First-principles data

At the r²SCAN+rVV10 level, the reaction Al(CH3)3(g) → Al(CH3)2* + CH3* (dissociative adsorption; Al(CH3)2 goes to the Sb atom and CH3 to the Ga atom) at two bonded surface atoms (bare Ga and bare Sb) on clean GaSb (110) (surface cell area 1.58 nm²) shows a zero-point correction to the activation barrier (from the adsorbed state) of 0.00 eV, a zero-point correction to the transition-state energy (relative to the separated reactants) of 0.06 eV, a zero-point correction to the adsorption energy before reaction of 0.06 eV and a zero-point correction to the reaction energy (from the separated reactants to the product) of 0.06 eV.